Simulation summary

| crystal | symmetry | method | mass per unit volume [g/cm3] | decomposition energy ΔE_d (compound minus competing phases) [meV atom⁻¹] | crystal binding energy relative to isolated atoms [eV per atom] |
|---|---|---|---|---|---|
| Cu2Ta3NbO11 | Cc | DFT (r2SCAN) | 7.44 | 36 | 6.64 |